Computed values

Crystal	Symmetry	System	Theory	d_max from Zn to its first coordination shell [angstrom]	Strain component in the direction normal to (100) [%]
Zn4HgS3Se2	#44	(100) biaxial strain, ε = -1.2%	HSE06	2.450	0.972